Computed values

LDA run on Ca2AlSbO6 [#225] finished: electron effective mass = 0.34 m0
r2SCAN run on Ba2Sr2Se3Te [Pmmm], +2% biaxial strain in the (001) plane (remark: doubtful) finished: electron effective mass = 0.40 m0
rVV10 run on C2H8N2 [#14] finished: electron effective mass = 0.62 m0
BLYP run on Ba4CdO5 [#87] finished: electron effective mass = 0.43 m0
TASK run on C6HBr2N3O6 [#5], pressurized to 1.5 GPa finished: electron effective mass = 6.22 m0
HSE06+D3 run on C8H8N2S2 [C2/c], at 3 GPa finished: electron effective mass = 1.06 m0
r2SCAN run on Lu2Bi4O9 [#12] finished: electron effective mass = 1.08 m0
optB86b-vdW run on C6H18Cr2N12 [#148] (remark: doubtful) finished: electron effective mass = 5.56 m0